Relaxed structures from a DFT study of Ge on Al's site at the perfect basal screw dislocation in AlN (P63mc)

They can include metastable forms and reference structures, such as a clean host or a free molecule. Learned potentials proposed many of the starting structures, and made any amorphous part.

The defect in the dipole's cell (Al287GeN288, net moment 1 μB), relaxed in r2SCAN:
576
Lattice="16.2484 -14.9327 1.5532 16.1962 14.9327 -1.5536 0 0 12.4276" pbc="T T T"
N 22.722 7.195 -0.675
Al 10.13 7.763 -0.597
Al 20.926 7.778 -0.483
N 20.935 9.672 -0.46
Al 11.931 10.244 -0.452
N 20.932 4.714 -0.369
Al 11.942 5.282 -0.383
N 11.927 7.178 -0.437
N 17.326 7.181 -0.366
Al 15.531 7.768 -0.359
N 15.533 9.663 -0.363
Al 17.327 10.255 -0.359
N 15.538 4.689 -0.276
Al 17.328 5.285 -0.287
N 17.323 12.151 -0.292
Al 15.53 12.739 -0.269
N 11.926 2.191 -0.158
Al 20.901 2.821 -0.185
N 17.316 2.199 -0.104
Al 15.528 2.791 -0.123
N 15.557 -0.295 0.127
Al 17.343 0.3 0.11
N 20.957 -0.291 0.21
Al 11.957 0.289 0.163
N 3.774 2.2 0.179
N 25.508 2.166 0.194
Al 29.06 2.791 0.165
N 17.35 -2.783 0.298
Al 15.558 -2.193 0.271
Al 22.728 0.32 0.321
N 11.963 -2.795 0.358
Al 20.957 -2.195 0.399
N 10.198 -0.307 0.353
Al 10.176 -2.193 0.501
Al 7.442 2.789 0.517
N 10.165 -5.262 0.616
Al 22.758 -4.673 0.63
N 22.747 -2.773 0.607
N 7.439 4.684 0.581
Al 25.475 5.304 0.568
N 26.383 -5.272 0.931
Al 6.534 -4.671 0.926
N 23.662 4.77 0.917
N 9.214 7.171 0.941
Al 23.642 7.766 0.862
N 6.522 -2.772 0.957
Ge 23.761 2.827 1.043
Al 9.225 5.272 0.954
Al 26.391 -2.192 1.052
N 20.021 7.189 1.09
Al 12.836 7.764 1.123
N 12.839 9.656 1.107
Al 20.024 10.255 1.112
N 28.18 -2.796 1.193
Al 4.731 -2.199 1.168
N 26.405 -0.306 1.199
N 9.177 2.187 1.238
N 12.847 4.687 1.197
Al 20.019 5.297 1.187
N 14.631 7.177 1.195
Al 18.225 7.772 1.179
N 18.229 9.667 1.186
Al 14.631 10.25 1.191
Al 6.48 0.324 1.3
N 18.229 4.697 1.275
Al 14.637 5.281 1.262
N 14.631 12.145 1.268
Al 18.225 12.739 1.269
N 4.719 -0.302 1.369
N 31.777 -0.296 1.428
Al 28.169 0.291 1.389
N 14.624 2.196 1.447
N 19.991 2.203 1.402
Al 12.837 2.792 1.381
Al 18.21 2.797 1.427
Al 1.118 0.3 1.454
N 14.653 -12.737 1.66
Al 18.242 -12.135 1.692
N 12.872 -0.302 1.732
N 18.247 -0.296 1.688
Al 14.65 0.295 1.662
Al 20.032 0.307 1.717
N 28.142 2.192 1.705
N 18.257 -10.237 1.836
Al 14.666 -9.653 1.843
N 14.658 -2.788 1.839
Al 18.252 -2.195 1.844
Al 4.682 2.806 1.775
N 12.874 -10.245 1.899
Al 20.048 -9.641 1.926
N 14.658 -7.756 1.911
Al 18.253 -7.164 1.931
N 18.255 -5.27 1.924
Al 14.659 -4.683 1.916
N 20.041 -2.794 1.943
Al 12.867 -2.197 1.884
Al 9.221 0.274 1.898
N 6.436 2.176 1.936
Al 26.347 2.782 1.867
N 20.049 -7.748 2.018
Al 12.864 -7.167 1.981
N 12.866 -5.274 1.996
Al 20.051 -4.686 1.999
N 23.703 -0.296 1.997
N 9.237 -2.778 2.099
N 26.367 4.676 2.082
Al 6.505 5.27 2.124
N 9.248 -7.742 2.152
Al 23.668 -7.171 2.238
N 23.674 -5.268 2.208
Al 9.248 -4.677 2.188
Al 23.671 -2.192 2.178
N 22.725 7.171 2.443
N 7.454 -5.265 2.454
Al 25.468 -4.682 2.47
Al 7.454 -2.188 2.498
Al 22.72 5.273 2.539
Al 10.131 7.761 2.51
N 25.456 -2.783 2.561
N 10.156 4.683 2.554
Al 20.931 7.769 2.626
N 20.937 9.666 2.647
N 3.821 -2.783 2.722
N 7.501 -0.294 2.708
N 20.927 4.701 2.74
Al 11.942 5.282 2.723
N 11.928 7.177 2.67
N 17.326 7.181 2.741
Al 15.531 7.768 2.748
N 15.533 9.662 2.743
Al 11.933 10.239 2.655
Al 17.327 10.254 2.748
Al 29.086 -2.199 2.774
Al 25.428 0.269 2.775
Al 10.152 2.797 2.78
N 15.536 4.689 2.831
Al 17.327 5.286 2.821
N 17.324 12.15 2.815
Al 15.531 12.738 2.838
N 29.091 -0.303 2.923
N 22.523 2.089 2.946
N 11.926 2.191 2.949
Al 20.853 2.8 2.949
N 2.025 -0.295 2.982
Al 3.807 0.309 2.971
Al 30.871 0.294 2.999
N 17.31 2.198 3.004
Al 15.524 2.791 2.985
N 17.343 -12.734 3.221
Al 15.554 -12.142 3.231
N 15.553 -0.297 3.234
Al 17.339 0.298 3.216
N 20.907 -0.34 3.321
Al 11.957 0.289 3.269
N 3.774 2.2 3.286
Al 29.057 2.788 3.27
N 15.564 -10.245 3.381
Al 17.355 -9.649 3.397
N 17.349 -2.786 3.404
Al 15.557 -2.195 3.378
Al 22.671 0.28 3.429
N 20.957 -10.229 3.48
Al 11.965 -9.658 3.481
N 11.953 -7.759 3.539
N 17.352 -7.754 3.475
Al 15.558 -7.166 3.466
N 15.559 -5.272 3.47
Al 17.353 -4.681 3.469
N 11.962 -2.797 3.465
Al 20.939 -2.22 3.507
N 10.198 -0.308 3.459
N 25.414 2.16 3.453
Al 20.958 -7.167 3.59
N 20.961 -5.27 3.572
Al 11.96 -4.688 3.557
Al 10.175 -2.194 3.608
Al 7.442 2.789 3.624
Al 10.16 -7.165 3.699
N 10.163 -5.269 3.726
Al 22.756 -4.678 3.739
N 22.739 -2.78 3.718
N 7.44 4.684 3.688
Al 25.444 5.263 3.693
N 22.752 -7.764 3.766
N 26.384 -5.275 4.038
Al 6.535 -4.673 4.033
N 9.214 7.17 4.048
Al 23.644 7.762 3.972
N 6.522 -2.774 4.064
N 23.661 4.67 4.067
Al 9.225 5.271 4.061
Al 26.396 -2.204 4.159
Al 23.659 2.762 4.181
N 20.022 7.185 4.198
Al 12.836 7.763 4.23
N 12.84 9.655 4.215
Al 20.026 10.252 4.218
N 28.185 -2.803 4.3
Al 4.731 -2.199 4.275
N 26.42 -0.324 4.307
N 9.177 2.187 4.345
N 12.846 4.687 4.305
Al 20.019 5.292 4.296
N 14.631 7.176 4.302
Al 18.226 7.77 4.286
N 18.23 9.665 4.293
Al 14.632 10.248 4.298
Al 6.481 0.324 4.407
N 18.226 4.697 4.383
Al 14.637 5.28 4.369
N 14.634 12.143 4.375
Al 18.227 12.738 4.376
N 4.72 -0.302 4.476
N 31.78 -0.297 4.533
Al 28.177 0.284 4.494
N 19.953 2.191 4.533
Al 12.836 2.792 4.489
Al 18.192 2.797 4.545
Al 1.12 0.3 4.561
N 14.623 2.195 4.556
N 14.651 -12.738 4.766
Al 18.242 -12.136 4.798
N 12.87 -0.302 4.839
N 18.231 -0.303 4.8
Al 14.649 0.294 4.77
Al 20.012 0.299 4.82
N 28.158 2.187 4.814
N 18.257 -10.237 4.942
Al 14.663 -9.654 4.949
N 14.657 -2.789 4.947
Al 4.683 2.806 4.882
N 12.87 -10.248 5.008
Al 20.048 -9.642 5.033
N 14.657 -7.758 5.017
Al 18.253 -7.165 5.038
N 18.253 -5.271 5.032
Al 14.658 -4.684 5.023
Al 12.866 -2.198 4.991
Al 18.246 -2.199 4.954
Al 9.222 0.274 5.005
N 6.436 2.176 5.043
Al 26.383 2.792 4.982
N 20.048 -7.749 5.126
Al 12.862 -7.169 5.085
N 12.865 -5.277 5.102
Al 20.049 -4.688 5.111
N 20.035 -2.796 5.062
N 23.717 -0.307 5.093
N 9.237 -2.778 5.206
N 26.381 4.682 5.2
Al 6.505 5.27 5.231
N 9.24 -7.765 5.263
Al 23.668 -7.172 5.345
N 23.675 -5.271 5.316
Al 9.248 -4.678 5.295
Al 23.675 -2.198 5.285
N 7.454 -5.268 5.561
Al 25.47 -4.686 5.578
Al 7.454 -2.189 5.605
Al 22.728 5.262 5.638
N 22.727 7.165 5.55
Al 10.132 7.76 5.617
N 25.459 -2.789 5.668
N 10.156 4.682 5.662
Al 20.934 7.765 5.733
N 3.822 -2.785 5.829
N 7.501 -0.294 5.815
N 20.931 4.699 5.846
Al 11.942 5.281 5.831
N 11.928 7.176 5.777
N 17.326 7.181 5.849
N 20.938 9.664 5.754
Al 11.933 10.24 5.761
Al 29.089 -2.201 5.88
Al 25.444 0.274 5.857
N 22.653 2.168 5.9
Al 10.151 2.796 5.887
N 15.536 4.689 5.939
Al 17.327 5.286 5.929
Al 15.531 7.767 5.855
N 15.534 9.661 5.851
Al 17.328 10.253 5.855
N 17.326 12.149 5.922
Al 15.533 12.737 5.944
N 29.099 -0.306 6.029
Al 20.901 2.795 6.02
N 2.027 -0.296 6.088
Al 3.808 0.309 6.077
Al 30.876 0.294 6.105
N 11.926 2.191 6.057
N 17.302 2.197 6.12
Al 15.52 2.791 6.096
N 17.344 -12.735 6.327
Al 15.556 -12.142 6.335
N 15.55 -0.298 6.343
Al 17.334 0.298 6.326
N 20.937 -0.308 6.419
Al 11.957 0.289 6.377
N 3.776 2.2 6.392
Al 29.071 2.792 6.374
N 15.565 -10.244 6.486
Al 17.356 -9.648 6.503
N 17.346 -2.786 6.515
Al 15.555 -2.195 6.485
Al 22.701 0.322 6.5
N 25.405 2.188 6.519
N 20.957 -10.228 6.586
Al 11.97 -9.65 6.589
N 11.955 -7.754 6.646
N 17.353 -7.753 6.583
Al 15.558 -7.166 6.572
N 15.559 -5.271 6.577
Al 17.353 -4.681 6.577
N 11.962 -2.798 6.572
Al 20.951 -2.204 6.611
N 10.198 -0.308 6.566
Al 20.959 -7.168 6.697
N 20.963 -5.271 6.681
Al 11.96 -4.69 6.662
Al 10.175 -2.193 6.715
Al 7.442 2.789 6.731
Al 10.158 -7.17 6.802
N 10.163 -5.272 6.831
Al 22.757 -4.678 6.846
N 22.743 -2.78 6.825
N 7.44 4.684 6.796
Al 25.451 5.276 6.8
N 22.753 -7.764 6.873
N 26.386 -5.276 7.146
Al 6.535 -4.673 7.139
Al 23.644 7.764 7.076
N 6.522 -2.774 7.17
N 23.669 4.687 7.184
Al 9.225 5.271 7.168
N 9.214 7.171 7.156
Al 26.398 -2.198 7.26
Al 23.676 2.787 7.281
N 20.022 7.183 7.304
Al 12.836 7.764 7.337
N 12.84 9.656 7.322
Al 20.026 10.252 7.324
N 28.185 -2.8 7.406
Al 4.731 -2.2 7.382
N 26.424 -0.311 7.4
N 12.846 4.687 7.412
Al 20.022 5.289 7.399
N 14.631 7.177 7.41
Al 18.227 7.77 7.393
N 18.23 9.665 7.4
Al 14.633 10.249 7.404
Al 6.481 0.324 7.514
N 9.177 2.187 7.452
N 18.231 4.695 7.489
Al 14.637 5.281 7.477
N 14.634 12.143 7.482
Al 18.226 12.739 7.483
N 4.72 -0.303 7.583
N 31.783 -0.298 7.64
Al 28.185 0.287 7.595
N 19.993 2.198 7.62
Al 12.836 2.792 7.598
Al 18.213 2.795 7.642
Al 1.123 0.3 7.667
N 14.622 2.195 7.666
N 14.66 -12.738 7.873
Al 18.245 -12.135 7.904
N 12.87 -0.302 7.947
N 18.244 -0.297 7.904
Al 14.648 0.295 7.878
Al 20.027 0.307 7.923
N 28.162 2.19 7.911
N 18.258 -10.237 8.049
Al 4.683 2.807 7.989
N 12.878 -10.244 8.114
Al 14.668 -9.65 8.056
Al 20.049 -9.641 8.14
N 14.659 -7.755 8.125
Al 18.255 -7.162 8.144
N 18.257 -5.267 8.138
Al 14.659 -4.682 8.13
N 14.658 -2.788 8.055
Al 12.865 -2.198 8.098
Al 18.251 -2.195 8.059
Al 9.222 0.274 8.112
Al 26.391 2.804 8.061
N 20.049 -7.748 8.233
Al 12.865 -7.165 8.191
N 12.866 -5.273 8.208
Al 20.053 -4.681 8.216
N 20.043 -2.785 8.165
N 23.725 -0.295 8.19
N 6.436 2.176 8.15
N 9.237 -2.777 8.312
N 26.389 4.691 8.303
Al 6.505 5.271 8.338
N 9.242 -7.757 8.371
N 23.676 -5.268 8.423
Al 9.248 -4.677 8.399
Al 23.679 -2.191 8.385
Al 23.669 -7.17 8.453
N 7.454 -5.266 8.667
Al 25.471 -4.682 8.682
Al 7.455 -2.188 8.711
Al 22.729 5.278 8.738
N 22.727 7.176 8.656
Al 10.131 7.763 8.724
N 25.462 -2.783 8.77
N 10.156 4.683 8.769
Al 20.932 7.77 8.839
N 3.821 -2.784 8.935
N 7.501 -0.294 8.921
Al 11.942 5.282 8.938
N 11.928 7.178 8.884
N 20.937 9.667 8.861
Al 11.934 10.242 8.868
Al 29.09 -2.2 8.986
Al 25.453 0.277 8.951
N 22.66 2.172 8.977
Al 10.151 2.797 8.995
N 15.538 4.688 9.046
N 20.935 4.706 8.955
Al 17.328 5.284 9.034
N 17.326 7.18 8.955
Al 15.531 7.768 8.962
N 15.533 9.662 8.958
Al 17.327 10.254 8.962
N 17.324 12.15 9.029
N 29.102 -0.304 9.132
Al 20.909 2.806 9.124
Al 15.53 12.739 9.052
N 2.026 -0.296 9.197
Al 3.807 0.31 9.185
Al 30.88 0.295 9.21
N 11.925 2.191 9.164
N 17.318 2.198 9.222
Al 15.529 2.79 9.201
N 17.349 -12.735 9.433
Al 15.564 -12.14 9.44
N 15.557 -0.296 9.449
Al 17.342 0.299 9.431
N 20.945 -0.301 9.526
Al 11.957 0.289 9.484
N 3.775 2.2 9.5
Al 29.083 2.797 9.471
N 15.569 -10.242 9.593
Al 17.359 -9.646 9.61
N 17.351 -2.782 9.621
Al 15.558 -2.193 9.592
Al 22.709 0.32 9.602
N 25.414 2.199 9.589
N 20.957 -10.228 9.693
Al 11.977 -9.643 9.693
N 17.355 -7.751 9.689
Al 15.561 -7.163 9.678
N 15.561 -5.269 9.684
Al 17.355 -4.678 9.683
N 11.962 -2.796 9.679
Al 20.955 -2.199 9.717
N 10.198 -0.307 9.673
N 11.958 -7.749 9.752
Al 20.96 -7.164 9.804
N 20.965 -5.265 9.787
Al 11.962 -4.686 9.769
Al 10.176 -2.192 9.821
Al 7.442 2.789 9.838
Al 10.162 -7.162 9.906
N 10.164 -5.266 9.937
N 22.748 -2.77 9.93
N 7.439 4.685 9.902
Al 25.456 5.291 9.898
N 22.753 -7.762 9.98
Al 22.759 -4.671 9.952
Al 6.534 -4.669 10.244
Al 23.645 7.779 10.178
N 26.385 -5.272 10.253
N 6.522 -2.772 10.276
Al 23.701 2.806 10.342
N 23.672 4.697 10.278
Al 9.224 5.272 10.275
N 9.214 7.171 10.262
Al 26.4 -2.198 10.363
N 20.02 7.188 10.41
Al 12.836 7.765 10.445
N 12.838 9.657 10.43
Al 20.024 10.256 10.43
N 28.186 -2.799 10.512
Al 4.731 -2.198 10.488
N 26.429 -0.311 10.494
N 12.847 4.687 10.519
Al 20.017 5.295 10.503
N 14.631 7.177 10.516
Al 18.225 7.772 10.499
N 18.229 9.667 10.507
Al 14.631 10.25 10.512
Al 6.48 0.324 10.621
N 9.176 2.187 10.559
N 18.231 4.694 10.596
Al 14.638 5.281 10.583
N 14.63 12.146 10.59
Al 18.225 12.74 10.59
N 4.719 -0.302 10.69
N 31.778 -0.296 10.75
Al 28.19 0.289 10.696
N 20.01 2.202 10.728
Al 12.838 2.792 10.703
Al 18.221 2.795 10.749
Al 1.119 0.301 10.776
N 14.625 2.196 10.77
N 14.667 -12.738 10.975
Al 18.243 -12.135 11.013
N 18.252 -0.293 11.011
Al 14.651 0.295 10.984
Al 20.036 0.308 11.034
N 28.184 2.192 11.002
N 12.872 -0.301 11.053
Al 4.682 2.807 11.096
Al 26.426 2.814 11.121
N 12.883 -10.24 11.216
N 18.258 -10.236 11.156
Al 14.672 -9.648 11.162
Al 20.049 -9.641 11.247
N 14.661 -7.753 11.231
N 18.258 -5.266 11.245
Al 14.661 -4.681 11.237
N 14.659 -2.786 11.161
Al 12.867 -2.197 11.205
Al 18.254 -2.193 11.166
Al 9.221 0.273 11.219
N 20.049 -7.748 11.339
Al 12.868 -7.162 11.298
Al 18.255 -7.161 11.252
N 12.867 -5.271 11.315
Al 20.054 -4.678 11.323
N 20.047 -2.78 11.272
N 23.724 -0.278 11.307
N 6.436 2.176 11.257
N 9.238 -2.774 11.419
N 26.392 4.698 11.395
Al 6.505 5.27 11.445
N 9.243 -7.746 11.475
N 23.677 -5.266 11.529
Al 9.25 -4.672 11.506
Al 23.678 -2.181 11.495
Al 23.669 -7.169 11.559
N 7.456 -5.256 11.773
Al 25.47 -4.677 11.79
Al 7.454 -2.188 11.819
Al 22.712 5.306 11.812
N 25.462 -2.775 11.877
N 10.155 4.683 11.875
N 3.82 -2.782 12.042
N 7.501 -0.294 12.029
Al 25.473 0.273 12.047
Al 29.085 -2.197 12.095
N 22.681 2.209 12.077
Al 10.151 2.797 12.101
N 29.088 -0.3 12.245
N 2.025 -0.295 12.303
Al 3.807 0.31 12.292
Al 30.87 0.295 12.321
N 17.345 -12.734 12.542
Al 15.557 -12.141 12.552
N 15.566 -10.243 12.702
Al 17.357 -9.647 12.717
N 20.957 -10.228 12.8
Al 11.982 -9.641 12.797
N 17.354 -7.752 12.795
Al 15.56 -7.164 12.787
N 15.561 -5.27 12.791
Al 17.355 -4.678 12.79
N 11.96 -7.747 12.857
Al 20.96 -7.167 12.91
N 20.965 -5.269 12.891
Al 11.963 -4.686 12.877
Al 10.165 -7.156 13.011
N 22.753 -7.763 13.086
